First-principles data

| Crystal | Symmetry | System | experiment | Functional | Refractive index n at 589 nm with electron-hole interaction |
|---|---|---|---|---|---|
| ordered Ga0.25Al0.75N | P3m1, no. 156 | +1.2% uniaxial strain along [0001] | - | HSE06+BSE | 2.237 |
| GaNH2 | P3m1, no. 156 | - | - | HSE06+BSE | 2.028 |
| Al4CO4 | Cmc21 | +2% uniaxial strain along [010] | unstrained Al4CO4 (orthorhombic): refractive index = 1.985 (at 589 nm, least principal value) | HSE06+BSE | 1.913 |
| KLiO | Cmce, no. 64 | +0.75% shear strain between [100] and [010] | - | G0W0+BSE | 1.833 |